DFT results

[DFT-LDA] CaNiO3 (space group R-3c): DOS near EF (about ±0.2 eV) = 0.635 states/eV per atom
[r2SCAN+rVV10] Ni2Fe (space group Cmcm): DOS near EF (about ±0.2 eV) = 0.643 states/eV per atom, spin polarization near the Fermi level = -56.58 %, largest local spin magnetic moment μ_spin = 3.104 μ_B
[OFR2] Fe2PtAu (space group P4/mmm): DOS near EF (about ±0.2 eV) = 0.615 states/eV per atom, average Fermi velocity = 4.543 10⁵ m/s, spin polarization near the Fermi level = -48.52 %, largest local spin magnetic moment μ_spin = 2.936 μ_B
[DFT (PBEsol)] Al8Ir2W (space group Immm), (001) face, 11.0 Å film: DOS near EF (about ±0.2 eV) = 0.403 states/eV per atom
[HSEsol] YMg4Ca5 (space group P4/mmm): DOS near EF (about ±0.2 eV) = 0.835 states/eV per atom
[DFT (r2SCAN)] Hg2Ca (space group P6/mmm), (11-20) face, 7.3 Å film (remark: doubtful): DOS near EF (about ±0.2 eV) = 0.791 states/eV per atom
[OFR2] TaTe2Br2 (space group C2/m): DOS near EF (about ±0.2 eV) = 0.386 states/eV per atom
[vdW-DF] Cu2PdHf2 (space group P4/mbm), (101) face, 12.3 Å film: DOS near EF (about ±0.2 eV) = 0.843 states/eV per atom
[r2SCAN+SOC] InPtRhHf (space group I-4m2): DOS near EF (about ±0.2 eV) = 0.240 states/eV per atom, average Fermi velocity = 3.533 10⁵ m/s
[DFT (r2SCAN)] Cr4Mo2V3 (space group P-3m1), (10-10) face, 10.8 Å film: DOS near EF (about ±0.2 eV) = 0.789 states/eV per atom
[DFT (r2SCAN)] EuMg2, (10-10)-oriented film, about 11 Å thick: DOS near EF (about ±0.2 eV) = 0.879 states/eV per atom, spin polarization near the Fermi level = 28.33 %, largest local spin magnetic moment μ_spin = 7.216 μ_B
[hybrid DFT (HSE06)] NbHf3N4 (space group R-3m), (11-20) face, 7.9 Å film: DOS near EF (about ±0.2 eV) = 0.422 states/eV per atom
[r2SCAN+rVV10] PdMnTe2 (space group R3m), two-dimensional crystal, 2 layers: DOS near EF (about ±0.2 eV) = 0.438 states/eV per atom, spin polarization near the Fermi level = 26.54 %, largest local spin magnetic moment μ_spin = 4.130 μ_B
[DFT (r2SCAN)] IrZr2P (space group P21/m), (001) face, 7.1 Å film: DOS near EF (about ±0.2 eV) = 0.453 states/eV per atom
[HSE12s] Ru4WTi3 (space group R-3m), (11-20) face, 6.5 Å film: DOS near EF (about ±0.2 eV) = 0.572 states/eV per atom
[DFT-LDA] K2NiF4-type K2CoF4 (space group I4/mmm), (001) surface, 6.5 Å film: DOS near EF (about ±0.2 eV) = 0.651 states/eV per atom, spin polarization near the Fermi level = -98.10 %, largest local spin magnetic moment μ_spin = 2.622 μ_B
[DFT (PBEsol)] In2Cu2Sb (space group C2/m), (100) face, 8.6 Å film: DOS near EF (about ±0.2 eV) = 0.513 states/eV per atom
[DFT (r2SCAN)] Cu7Ni3 (space group C2/m), (010) face, 3.5 Å film: DOS near EF (about ±0.2 eV) = 0.947 states/eV per atom
[HSE03] ZrNi5B2 (space group Immm), (100) surface, 6.7 Å film: DOS near EF (about ±0.2 eV) = 0.406 states/eV per atom
[hybrid DFT (HSE06)] Au2Ca4Ge (space group R-3m): DOS near EF (about ±0.2 eV) = 0.254 states/eV per atom
[hybrid DFT (HSE06)] La2PtAl6Si4 (space group R-3m), (10-11) surface, 3.6 Å film (remark: doubtful): DOS near EF (about ±0.2 eV) = 0.432 states/eV per atom
[hybrid DFT (HSE06)] Al2Ca3Si2 (space group Immm), (010) face, 11.1 Å film: DOS near EF (about ±0.2 eV) = 0.333 states/eV per atom
[DFT (PBEsol)] TiWC2 (space group P31m), (10-10) face, 14.8 Å film: DOS near EF (about ±0.2 eV) = 0.448 states/eV per atom
[hybrid DFT (HSE06)] SrIr2Si2 (space group I4/mmm): DOS near EF (about ±0.2 eV) = 0.212 states/eV per atom
[r2SCAN+rVV10] CoPt2Ni3 (space group Cm), (010) surface, 6.6 Å film: DOS near EF (about ±0.2 eV) = 0.778 states/eV per atom, largest local spin magnetic moment μ_spin = 2.222 μ_B
[optPBE-vdW] Zn2AgPd8 (space group C2/m), (100) face, 19.6 Å film: DOS near EF (about ±0.2 eV) = 0.826 states/eV per atom
[DFT (r2SCAN)] AgNiPt2 (space group P4/mmm), (110) face, 7.7 Å film: DOS near EF (about ±0.2 eV) = 0.864 states/eV per atom, spin polarization near the Fermi level = -54.63 %, largest local spin magnetic moment μ_spin = 1.099 μ_B
[DFT (PBEsol)] Ir2Nb (space group I41/amd), (001) face, 18.0 Å film: DOS near EF (about ±0.2 eV) = 0.635 states/eV per atom
[r2SCAN+rVV10] Ni2PdFeMn2 (space group P4mm), (110) face, 3.9 Å film: DOS near EF (about ±0.2 eV) = 0.642 states/eV per atom, largest local spin magnetic moment μ_spin = 4.228 μ_B
[DFT (r2SCAN)] Cu3Ag5 (space group I4mm), (100) face, 5.9 Å film (remark: doubtful): DOS near EF (about ±0.2 eV) = 0.335 states/eV per atom
[HSEsol] RhTi2 (space group I4/mmm), (001) face, 4.8 Å film: DOS near EF (about ±0.2 eV) = 0.997 states/eV per atom
[hybrid DFT (HSE06)] Ga2Pd2LaBa (space group P-3m1), (11-20) face, 4.5 Å film (remark: doubtful): DOS near EF (about ±0.2 eV) = 0.751 states/eV per atom